Computed values

BeZnGe2As4 (I-4)
functional: PBEsol
electron effective mass: 0.20 electron masses